First-principles data

With PBEsol on HSE06 geometries, we obtain for a pair made of a substitutional nitrogen impurity at the oxygen site and an aluminum vacancy (N_O–V_Al) in theta-Al2O3 (charge +3, spin 1/2, on the Al site with 4 O at a mean 1.77 Å and the O site with 3 Al at a mean 1.83 Å, about Cs symmetry, nucleus: O with 1 N at 1.32 Å and 1 Al at 1.89 Å, 1.32 Å from the atom with the most spin, mean of 2 alike) an a_iso(¹⁷O) of -18.7 MHz, an electron–nuclear dipolar coupling constant T for ¹⁷O (A∥ = A_iso + 2T) of -30.2 MHz, a nuclear quadrupole coupling constant of ¹⁷O of -13.9 MHz and a Voronoi atomic spin population ρ of 0.168 electrons. With r2SCAN, we obtain for the 11 O atoms (those within 4 Å of the defect) at interstitial H (charge -1; as H on metal; nearest metals Ga at 1.6 Å, In at 2.0 Å, Zn at 3.0 Å, Ga at 3.1 Å and In at 3.5 Å) in amorphous In-Ga-Zn oxide (In:Ga:Zn = 2:3:1) (remark: not checked against measurements; a learned potential made the glass; usually not the lowest form at this charge; includes a lasting rearrangement of the glass; without the cell's charged background, about 0.2 eV higher per unit of positive charge) a mean initial-state O 1s core-level shift (CLS) in binding energy vs. the same atoms without the defect of -0.02 eV. Calculations on a pair made of a substitutional magnesium impurity at the indium site and a substitutional nitrogen impurity at the oxygen site (Mg_In–N_O) in bixbyite In2O3 (charge +1, spin 1/2, on the In site with 6 O at a mean 2.19 Å, about C1 symmetry, nucleus: In with 5 O at 2.08 to 2.20 Å, 3.06 Å from the atom with the most spin) with r2SCAN on HSE06 geometries yield an e²Qq/h of ¹¹⁵In of -111 MHz and a Voronoi atomic spin population ρ of 0.002 electrons. With r2SCAN-D4/SMD//B3LYP-D4, we obtain for the Si(OH)3-Ge(SiH3)3 + CH3C(O)OOH reaction in water (Si-Ge bond oxidation, cluster model of SiGe) (3 extra explicit H2O, [etchant] = 1 M, multistep oxidation pathway) (remark: this method missed its lab check; the change with temperature is unreliable; ωB97M-V's barriers for Ge and SiGe are far above those from measured etch rates) a log10 of the Eyring rate constant per bond (s⁻¹) at 80 °C and 1 M etchant of 2.4. With LC-ωPBE-D3(BJ)/SMD//B3LYP-D4, we obtain for HF2⁻-induced Si–H bond rupture in Si(SiH3)3-H (a molecular model of silicon) in aqueous media (explicit solvation by 2 further H2O, 1 mol dm⁻³ etchant, by an associative mechanism) (remark: this method missed its lab check) a G(reactant complex) − G(separated reactants) at 25 °C of 32.8 kJ/mol, a relative Gibbs energy of TS1 (Si-F formation, 25 °C, separated reactants taken as zero) of 78.9 kJ/mol, a ΔG of the adduct intermediate with respect to the separate reactants at 25 °C of 74.5 kJ/mol and a ΔGPC relative to isolated reactants (T = 25 °C) of -23.6 kJ/mol. Calculations on a Zn atom (bonded to 4 O; 4.00 Å from the defect) at an O vacancy holding one H (charge -1; as H on metal; the missing O was bonded to 2 Ga and 1 Zn; nearest metals Ga at 1.6 Å, Ga at 1.6 Å, Zn at 2.3 Å, Ga at 2.9 Å and Ga at 3.1 Å) in amorphous Ga-Zn oxide (Ga:Zn = 5:1) with LAK on r2SCAN geometries (remark: such values missed their lab check; a learned potential made the glass; metals trap two of the electrons) yield a nuclear quadrupole coupling constant C_Q of ⁶⁷Zn of -15.7 MHz. Calculations on oxygen vacancy (V_O) close to the interface between amorphous Al2O3 and amorphous SiO2 (within non-crystalline Al2O3, 5.2 Å from interface no. 1) with HSE06 (remark: one site in one model; a metastable level; the glass itself may hold the carrier; this method missed its lab check) yield an ε(-1/-2) − E_VBM, a-Al2O3 of 4.76 eV. Calculations on the gas-phase dissociative ionization e⁻ + FeCpCl → FeCp⁺ + Cl + 2 e⁻ with CCSD(T)//ωB97X-D3(BJ) (remark: not checked against measurements) yield an Eth (thermochemical, 0 K) of 11.48 eV. With HSE06 on r2SCAN geometries, we obtain for a Ga atom (with a share of the trapped electrons; neighbours O at 1.88, 1.95 and 1.98 Å; nearest metal Ga at 2.52 Å; 1.64 Å from the defect) at an O vacancy holding one H (charge -1; as H on metal; the missing O was bonded to 2 Ga and 1 Zn; nearest metals Ga at 1.5 Å, Ga at 1.6 Å, Zn at 2.0 Å, Ga at 3.5 Å and Zn at 3.5 Å) in amorphous oxide with a metal composition of In:Ga:Zn = 1:3:2 (remark: such values missed their lab check; a learned potential made the glass; metals trap two of the electrons, and in HSE06 such forms are almost never as stable as charge +1) a quadrupole interaction constant C_Q of the ⁷¹Ga nucleus of -28.6 MHz and an asymmetry parameter of the nuclear quadrupole interaction of 0.61. With ωB97X-V, we obtain for the reactant complex of the gas-phase reaction Mo(N(CH3)2)4 + cyclo[OSiH2OSiH2] → Mo(OSiH2OSiH2N(CH3)2)(N(CH3)2)3 (singlet; second reactant: a molecular model of a siloxane ring of two Si; surface modeled: silica) a d(Mo–Si) of the additional bond between the reactants of 2.82 Å, a Mayer bond order of the additional Mo–Si bond between the two reactants of 0.26, a d(Mo–H) of the additional bond between the reactants of 1.91 Å, a Mayer bond order of the additional Mo–H bond between the two reactants of 0.30 and a Hirshfeld fragment charge (first reactant) of 0.30 e. With RPBE//r2SCAN+rVV10, we obtain for the ligand transfer F* + SOCl2 → Cl* + SOFCl, which hands Cl to a top Mg atom (originally bonded to 5 F) on MgF2(110) (1.58 nm² supercell) (remark: not checked against measurements; the product has a lower form) a reaction energy from the separated reactants to the separated products of 1.30 eV and an E_des of the gaseous product of 0.34 eV. Calculations on an extra Rh atom in organosilicate glass (SiCOH) with CH2 as a quarter of its bridges (average of the lowest-energy sites of the cells) with HSE06 on r2SCAN geometries (remark: not checked against measurements; the glass is a bond-switching model) yield an ε(+2/+1) − Ev of 0.50 eV, an ε(+1/0) − Ev of 2.62 eV and an ε(0/−1) − Ev of 4.16 eV. With PBEsol on HSE06 geometries, we obtain for B on Ga's site next to interstitial Ga in wurtzite GaN (P63mc) (charge 0, spin 1/2, about Cs symmetry, nucleus: Ga with 3 N at 1.93 to 1.95 Å and 1 B at 2.02 Å, 2.74 Å from the atom with the most spin) a ⁶⁹Ga quadrupolar coupling constant CQ of 11.3 MHz and a Voronoi atomic spin population ρ of 0.126 electrons. Calculations on a substitutional yttrium dopant (Y_Si) in diamond cubic Si (Fd-3m) (at the chemical-potential limit giving the lowest formation energy, Δμ(Y) = -1.94 eV, Δμ(Si) = 0 eV (elemental references)) with r2SCAN with HSE06 band edges (remark: not converged with the cell's size; not checked against measurements) yield an energy of formation for net charge +2 with the electron chemical potential at the VBM of 4.20 eV. With rev-vdW-DF2 on r2SCAN+rVV10 geometries, we obtain for the reaction Si-C + HCl → Si-Cl + H-C of one molecule with one Si-C bond in Si42C10O64 model of amorphous silicon oxycarbide containing 9 at.% carbon and no hydrogen (single typical site, bond length 1.89 Å, target Si coordination: 2 O and 2 C, leaving C coordination: 4 Si, angles to the bond at C: 84°, 103°, 112°) (remark: barely checked against measurements; the glass is a bond-switching model; other bonds change too; probably about 0.2 eV too low, to judge by coupled cluster on molecules) a barrier height ΔE‡ relative to the infinitely separated molecule and glass of 4.21 eV and a transition-state energy above the molecule's lowest state beside the bond of 2.67 eV. Calculations on a Zn atom (neighbours O at 1.93, 1.99, 2.15 and 2.38 Å; H at 1.68 Å; nearest metal Zn at 2.62 Å; 1.68 Å from the defect) at an O vacancy holding two H (charge 0; as two H on metals; the missing O was bonded to 2 In and 2 Zn; nearest metals In at 2.1 Å, Zn at 2.2 Å, Zn at 2.4 Å, In at 2.8 Å and Zn at 3.0 Å) in amorphous In-Zn oxide (In:Zn = 1:2) with HSE06 ΔSCF on r2SCAN geometries (remark: not checked against measurements; a learned potential made the glass; includes a lasting rearrangement of the glass) yield a Zn 2p BE shift vs. mean Zn BE of the defect-free film of 0.23 eV. With PBEsol, we obtain for diffusion of the pair of substitutional As and a vacancy on Si sites along the coincidence interface of tetragonal MoSi2(110) with Ta-terminated WC-type TaN(0001) (matched at 4:9 surface cells, rotated by 0.1°, TaN strained by 2.8% and 2.5%) (remark: the same calculation in r2SCAN missed its lab check; an idealized interface) a migration barrier along [-111] of 2.02 eV, an Ea for in-plane migration perpendicular to [-111] of 2.02 eV, a lowest-direction migration energy relative to bulk of 1.11 eV and a migration barrier in the easiest direction minus the bulk's, plus the segregation energy of -0.16 eV. Calculations on CH3CH2I(ads) → C2H5(ads) + I(ads) on Mo(110) at a PF3 precoverage of 3.6 nm⁻² (supercell area of 1.12 nm²) with r2SCAN+rVV10//rev-vdW-DF2 (remark: not checked against measurements) yield a ΔrE for separately adsorbed species of -2.19 eV. With RPBE//r2SCAN+rVV10, we obtain for the reaction Ni(hfac)* + F* + Hhfac(g) → Ni(hfac)2* + HF(g) at a top Ni atom (originally bonded to 5 F) on NiF2(110) (1.20 nm² supercell) (remark: not checked against measurements; crowded by its periodic images) a ΔE of ligand uptake of 2.00 eV. With LAK on r2SCAN geometries, we obtain for InAlP2 (P-4m2) with a substitutional Si concentration of 3.4×10²⁰/cm³ (3.12% of Al lattice sites) (ordered alloy supercell, periodic charge-neutral doping, pristine r2SCAN lattice constants, SOC not included) (remark: the same calculation in HSE06 missed its lab check) an optical effective mass along the c axis (undoped host, rigid bands, same electron concentration) of 0.331 mₑ and a m*_opt ⊥ c (undoped host, rigid bands, same n) of 0.555 mₑ. Calculations on the reaction HI* → H* + I* on Si-terminated CoSi2(111) with harmonic transition-state theory on RPBE//rev-vdW-DF2 (remark: probably too high; no saddle, as the path falls straight to the products) yield a base-10 logarithm of the forward reaction rate constant in s⁻¹ at 200 °C of 12.7, a base-10 logarithm of the forward reaction rate constant in s⁻¹ at 300 °C of 12.9, a base-10 logarithm of the forward reaction rate constant in s⁻¹ at 400 °C of 13.0, a common logarithm of the rate constant of the back reaction in s⁻¹ per site, at 300 °C and unit coverages of 2.7 and a log10 γ at 300 °C, γ = reaction probability per gas-surface collision of -2.5. With LAK on r2SCAN geometries, we obtain for an O atom (bonded to 1 Ga and 3 Zn at 1.80 to 2.22 Å) in amorphous gallium-zinc oxide (1:1 Ga:Zn) (non-defective cell, melt-quench realization 5) (remark: such values missed their lab check; a learned potential made the glass) a NQCC C_Q for ¹⁷O of -2.93 MHz. Calculations on an O atom (neighbours Ga at 1.83 Å (which has 4 O), Ga at 1.88 Å (4 O), Zn at 2.06 Å (4 O); 2.06 Å from the defect) at an O vacancy (charge +2; the missing O was bonded to 3 Ga; nearest metals Ga at 2.1 Å, Ga at 2.1 Å, Ga at 2.6 Å, Ga at 2.8 Å and Zn at 2.9 Å) in amorphous gallium-zinc oxide (2:1 Ga:Zn) with LAK with a full core hole on r2SCAN geometries (remark: such values missed their lab check; a learned potential made the glass) yield a defect-induced shift of the same atom's O K-edge onset of -0.28 eV and an O K-edge absorption centroid shift relative to the same atom without the defect of -0.41 eV. Calculations on the reaction O-H* + SiH2(NEt2)2 → O-SiH2(NEt2)* + HNEt2 (first ligand exchange) on hydroxylated anatase TiO2(001) surface with a terminal OH density of 4.7 nm⁻² (1.28 nm² supercell) with r2SCAN+rVV10 (remark: the saddle covers only a later part of the step) yield a Bader charge of the reacting Si atom at the transition state of 2.97 e and a Bader charge of the reacting N atom at the transition state of -1.35 e. With rev-vdW-DF2//r2SCAN+rVV10, we obtain for the reaction Ga* + 3 F* + 3 H(Me2amd)(g) → Ga vacancy + Ga(Me2amd)3(g) + 3 HF(g) (Me2amd = N,N'-dimethylacetamidinate) at a top Ga atom (originally bonded to 6 F) on GaF3(01-12) at its sixfold site (2.01 nm² cell) (remark: r2SCAN+rVV10 missed its lab check on which materials etch) a net reaction energy per atom removed of 3.73 eV. With r2SCAN, we obtain for an O atom (bonded to 1 In, 1 Ga and 1 Zn; 3.72 Å from the defect) at an O vacancy holding one H (charge +1; as H on metal; the missing O was bonded to 1 In and 2 Ga; nearest metals Ga at 1.6 Å, Ga at 2.8 Å, In at 2.8 Å, In at 2.9 Å and Zn at 3.2 Å) in amorphous oxide with a metal composition of In:Ga:Zn = 1:2:1 (remark: such values missed their lab check; a learned potential made the glass) a NQCC C_Q for ¹⁷O of 4.85 MHz and an asymmetry parameter of the nuclear quadrupole interaction of 0.37. With r2SCAN+rVV10, we obtain for the rock-salt phase of Al0.67Sc0.33N containing 4.17 at.% Si (cation basis) and 4.17 at.% C (anion basis) (cell and ions relaxed to zero stress, single Al30Sc16Si2C2N46 SQS cell) a V per cation of 18.72 Å³. Calculations on decohesion at a (111) layer of interstitial lithium atoms in cubic C (Fd-3m) (4.56 Li atoms/nm² (1 per 4 primitive surface cells), charge-neutral supercell, cleaved between atomic layers 1.54 Å apart) with PBEsol on rescaled r2SCAN geometries (remark: not checked against measurements; may be of another magnetic state) yield a rigid ΔW_sep per Li atom (doped minus pure crystal) of -7.33 eV, a σ_max of the rigid traction–separation curve (estimated at the r²SCAN peak position) of 57.4 GPa and a relative change in peak traction compared with the pure crystal, estimated at the r2SCAN peak opening of -46.0 %. With PBEsol, we obtain for the band of the rock of CH3 bonded to Ga (2 modes per cell) at the reacting site after the step O-GaMe2* + H2O → O-GaMe(OH)* + CH4 (earlier: GaMe3 binds at O-H and loses Me as CH4) on amorphous InGaZnO4 with 6.9 OH per nm² (1.2 nm² cell) (remark: such values missed their lab check in r2SCAN+rVV10; one small patch, and a learned potential made the glass; the product may have lower forms) an intensity-weighted band center in the harmonic approximation of 729 1/cm. With PBEsol, we obtain for Si substituting for W at a ⟨100⟩ edge dislocation in cubic W (Im-3m) (dislocation with b = ⟨100⟩ lying along ⟨011⟩ in the (011) slip plane, defect–image distance 8.9 Å along the line) a distance between Si and its closest neighboring atom at the core of 2.50 Å, a net charge of Si at the dislocation core from Löwdin population analysis of -0.28 e, a distance r from the core center, most stable site of 1.7 Å and a Voronoi excess volume of its most favourable core site before segregation of -5.7 %. Calculations on 3-atom Mo nanocluster on adsorbate-free beta-Si3N4(0001) (most stable structure located, not reacted with the substrate) with rev-vdW-DF2 (remark: the same calculation in r2SCAN+rVV10 missed its lab check; the intact adatom is only metastable; the surface is metastable, as it has a lower form) yield a per-atom dissociation energy of the supported cluster into isolated adatoms of 0.22 eV. With B3LYP-D4/C-PCM, we obtain for the second transition state in the aqueous cleavage of the Si-N bond of Si(NH2)F2-N(SiH3)2 (a cluster model of silicon nitride) by OH⁻ with N(CH3)4⁺ (3 further explicit waters, etchant at 1 mol/L, its parts already together, associative path; at this point: Si-O forms and 2 H transfers) a d(Si–N) for the bond to the leaving group of 1.778 Å, an imaginary frequency (absolute value) of 77 1/cm, a forming Si–O bond distance of 2.895 Å and an angle of the bond being formed to the leaving-group bond of 82 degrees.